{"compound": "O vacancy near the amorphous Al2O3/amorphous InGa3Zn2O8 interface", "system": "2.0 Å from interface 1 on the amorphous Al2O3 side", "method": "HISS", "remark": "one site in one model; one charge is only metastable; includes a wider rearrangement of the stack; an unsure charge correction; a lower structure may be missing; the same calculation in HSE06 missed its lab check", "trap energy ET − EV for the +2/+1 transition, with respect to the a-InGa3Zn2O8 valence band [eV]": 5.02, "trap energy ET − EV for the +2/0 transition, with respect to the a-InGa3Zn2O8 valence band [eV]": 3.99}